DFT results

crystal; system; method; remark; result
adsorbate-free Ru(0001); C atom (bonded to 2 O and C, and to Ru of the surface) of intact adsorbed CF3COOH, coverage 0.99 per nm²; PBEsol ΔSCF on r²SCAN+rVV10 geometries; not checked against measurements; core-level C 1s binding-energy shift (relative to C bonded to 2 O and C in gaseous CF3COOH, after adding the adsorbate-free surface's work function) -4.70 eV
gaseous FeS2⁺; quartet, rearranged, cation of: iron disulfide; ωB97X-D3(BJ); -; zero-point energy 0.080 eV
C substituting for S beside an empty S site in the other S sublayer of an unsupported 2H-MoS2 monolayer; -; r²SCAN+rVV10; -; most stable charge with Fermi level in mid gap 0.00 e
bare W(110); "reaction [CH3O3S]* + HfCp(NMe2)3 → NMe2* + [CH3O3S]Hf(C5H5)(NMe2)2* (HfCp(NMe2)3 = (cyclopentadienyl)tris(dimethylamido)hafnium) at a full inhibitor layer of methanesulfonic acid (bound by MeSO3H → CH3SO3* + ½ H2; 6.1 per nm²), less one molecule per cell,, 1.48 nm² cell, gas at 10 Pa"; transition-state theory on rev-vdW-DF2//r²SCAN+rVV10; "not checked against measurements; a lower path may exist; from a constrained structure, not a true saddle; the final products' energy is unknown; with estimated vibrations"; "log10 of the net rate per site in s⁻¹, ignoring competing reactions (150 °C) -68.5; log10 of the net rate per site in s⁻¹, ignoring competing reactions (250 °C) -56.7; log10 of the net rate per site in s⁻¹, ignoring competing reactions (350 °C) -48.7"
α-cristobalite SiO2(101) with 4.9 single silanols per nm²; "surface O atom (bonded to H and Si, and to Hf of the adsorbate; donating an H bond to O; level with the adsorbate-free surface's top heavy atom) beside the adsorbed product of the step O-HfCl3* + H2S → O-HfCl2(SH)* + HCl (earlier: HfCl4 binds at O-H and loses Cl as HCl), coverage 0.61 per nm²"; r²SCAN ΔSCF on r²SCAN+rVV10 geometries; "its lab check passed, but had no case like this; the product may have lower forms"; "core-level O 1s binding energy (from the vacuum level of the adsorbate-free surface, calibrated to one measured line) 539.45 eV; core-level O 1s binding-energy shift (relative to the substrate's own line) 1.48 eV; initial-state part of the O 1s shift (relative to the substrate's own line) 1.38 eV; final-state (screening) part of the O 1s shift (relative to the substrate's own line) 0.10 eV"
polar orthorhombic (Pca21) Hf0.5Zr0.5O2 with Cd on 6.25% of the cation sites and compensating vacancies on 3.12% of the O sites; stress-free, one quasi-random Hf15Zr15Cd2O62 cell; DFT (r2SCAN); -; "mean static permittivity (at fixed strain) 23.1; static permittivity along the long axis a (at fixed strain) 20.5; static permittivity along b (at fixed strain) 24.0; static permittivity along the polar axis c (at fixed strain) 24.8"
dissociative electron attachment to gas-phase SiH3O yielding Si(O)H2⁻ + H; parent molecule: siloxy radical; PBE0-D3(BJ)//ωB97X-D3(BJ); not checked against measurements; thermochemical threshold energy at 0 K 0.43 eV
cleavage of bromine from surface-bound MoOBr4, with MoOBr3 and Br both staying adsorbed, on Mo3Si(110) terminated by silicon; -; RPBE//rev-vdW-DF2; this method puts whole depositions too far uphill; reaction energy (each species adsorbed separately) -0.43 eV